Simulation summary

We ran r2SCAN on rhombohedral Ga2Hf5N3 in R-3m, no. 166 and found that its a is 3.191 Å and its c lattice constant is 49.65 Å. We ran SOGGA on the (110) surface of YbPtSb in F-43m (11.5 Å film) (remark: doubtful: it includes the strain energy of another functional's geometry) and found that its γ_surf is 0.91 J/m2. When a neutral Fe vacancy in WFeIr2 in P4/mmm (32-atom cell) is calculated with r2SCAN, the DOS near E_F (about ±0.4 eV) is 0.651 states/eV per atom, the spin polarisation of the electronic states near the Fermi level is -5.49 %, the total spin magnetic moment of the cell is 12.1 μ_B and the max. atomic spin moment m_s is 2.458 μ_B. We ran PBEsol on a (001) slab of InPd (thickness ≈ 10 Å) and found that its DOS near E_F (about ±0.2 eV) is 0.345 states/eV per atom. We ran r2SCAN on monoclinic AlRuO4 in P21/c, no. 14 and found that its DOS near E_F (about ±0.4 eV) is 0.253 states/eV per atom, its spin polarisation of the electronic states near the Fermi level is 31.61 % and its max. atomic spin moment m_s is 1.629 μ_B. When a P_S center (site 2 of 6) in trigonal PtSnZrS6 in P3m1, no. 156 (substitution level 1/24) is calculated with r2SCAN+D3(BJ)-ATM, the calculated maximum bandgap in the neighbourhood of the Fermi energy is 0.471 eV and the calculated E_gap (HOMO-LUMO) is 0.000 eV. We ran PBEsol on a Mo_Ta center (site 1 of 3) in a sheet of Ta5S8 (substitution level 1/10) and found that its substitutional energy is 0.56 eV. When a neutral Cd vacancy in K4CdBr6 in R-3c (44-atom cell, from the pure elements) is calculated with r2SCAN+D3(BJ)-ATM (remark: doubtful: it includes the strain energy of another functional's geometry), the formation energy is 5.36 eV. When a 2D sheet of WNbS2Te2 is calculated with PBEsol, the electron work function is 4.93 eV. When tetragonal Mo8Ta in I4/mmm, no. 139 is calculated with r2SCAN+SOC, the cell volume per atom is 15.9 Å³ per atom. We ran r2SCAN on the (110) surface of SrRhAuGa2 in P4/nmm (4.4 Å film) and found that its mean nearest-neighbour distance is 2.615 Å, its film thickness t from the outermost nuclear positions is 2.634 Å and its shortest interatomic distance d_min is 2.452 Å. We ran r2SCAN+SOC on tetragonal CuPdPtHf in I-4m2, no. 119 and found that its formation enthalpy is -0.79 eV atom⁻¹. We ran HISS on the (010) surface of CdZn2O3 in Cc (5.0 Å film) and found that its calculated bandgap energy is 3.12 eV. When a neutral Co_Zn center (12-fold site) in monoclinic Zn8Co4Hf in C2/m, no. 12 (26-atom cell, μ_i = μ_i(pure element)) is calculated with r2SCAN, the formation energy is -0.09 eV. When a neutral Ni vacancy (12-fold site) in MgNi3 in P-4m2 (24-atom cell, Mg-rich) is calculated with HSE06 (remark: doubtful: it includes the strain energy of another functional's geometry), the formation energy is 0.92 eV. We ran GAM on a S_F center (site 3 of 3) in orthorhombic Sn2BaF5I in Pmma, no. 51 (substitution level 1/20) (remark: doubtful: it includes the strain energy of another functional's geometry) and found that its substitutional energy is 5.07 eV. When an Al_Sn center in rhombohedral Sn2HgSr4 in R-3m, no. 166 (substitution level 1/8) is calculated with r2SCAN, the a is 5.677 Å, the c lattice constant is 27.80 Å, the mean dopant–neighbour distance over the 8 closest atoms is 3.493 Å and the change in cell volume per atom is -0.169 %. We ran HISS on the cubic MnWTa2(110) surface in Fm-3m, no. 225 (8.8 Å thick layer) (remark: doubtful: it includes the strain energy of another functional's geometry) and found that its γ_surf is 2.09 J/m2. We ran r2SCAN on a Zr_Ta center (next to 6 Mo and 2 Ta) in trigonal MoTa2 in P-3m1, no. 164 (substitution level 1/24) and found that its a is 4.617 Å, its c lattice constant is 5.592 Å, its mean dopant–neighbour distance over the 8 closest atoms is 2.866 Å and its change in cell volume per atom is 0.597 %. When monoclinic Ni2TiHfSiGe in Cm, no. 8 is calculated with r2SCAN, the cell volume per atom is 15.3 Å³ per atom. We ran optB88-vdW on a neutral Va_Te center (site 2 of 3) in monoclinic Ti5Te8 in C2/m, no. 12 (supercell of 26 atoms, under tellurium-rich conditions) (remark: doubtful: it includes the strain energy of another functional's geometry) and found that its formation energy is 2.84 eV. We ran HSE06 on the hexagonal Fe3RuY2(10-10) surface in P63/mmc, no. 194 (13.1 Å thick layer) and found that its DOS near E_F (about ±0.2 eV) is 0.446 states/eV per atom, its spin polarisation of the electronic states near the Fermi level is -22.98 % and its max. atomic spin moment m_s is 3.162 μ_B. We ran rev-vdW-DF2 on the (11-20) surface of AlBiS2 in R-3m (10.5 Å film) and found that its ionisation energy is 5.02 eV. When the rhombohedral GaZnPdCa(11-20) surface in R3m, no. 160 (8.7 Å thick layer) is calculated with r2SCAN, the DOS near E_F (about ±0.2 eV) is 0.625 states/eV per atom. When cubic Cr2WTa in Fm-3m, no. 225 is calculated with HSE06, the DOS near E_F (about ±0.2 eV) is 0.541 states/eV per atom and the avg. Fermi velocity v_F is 5.750 10⁵ m/s. We ran r2SCAN on a Pd_Nb center in A15 SnNb3 (substitution level 1/24) and found that its a is 5.292 Å, its mean dopant–neighbour distance over the 14 closest atoms is 3.095 Å and its change in cell volume per atom is -0.680 %. We ran HSE06 on the orthorhombic NaO3(010) surface in Imm2, no. 44 (13.5 Å thick layer) and found that its calculated bandgap energy is 0.00 eV. We ran LAK on monoclinic Ag2BeSiTe2Se2 in C2, no. 5 and found that its E_onset (α = 10 μm⁻¹) is 2.552 eV, its reflectivity at 589 nm is 26.58 %, its index of refraction at 589 nm is 3.125, its extinction coefficient at 589 nm is 0.104, its index of refraction at 193 nm is 1.999 and its extinction coefficient at 193 nm is 1.797. When tetragonal LaCa4Se5 in I4/mmm, no. 139 is calculated with PET-OMat-S (machine-learned potential), the cell volume per atom is 27.0 Å³ per atom. When the (11-20) surface of Hf4GePN2 in P-6m2 (4.9 Å film) is calculated with HSE06 (remark: doubtful: it includes the strain energy of another functional's geometry), the γ_surf is 1.83 J/m2. We ran HSE06 on the monoclinic Zn2PbCs2S4(010) surface in C2/m, no. 12 (4.0 Å thick layer) and found that its conduction band minimum below the vacuum level is 1.92 eV. When a Re_Bi center in tetradymite-type Bi2Te2Se (substitution level 1/14) is calculated with LDA (remark: doubtful: it includes the strain energy of another functional's geometry), the substitutional energy is 2.53 eV.